DFT results

| Formula | Space group | Theory | Formation energy [eV/atom] |
|---|---|---|---|
| PoTe3Cl4 | Cm | r2SCAN+D3(BJ)-ATM | -0.5 |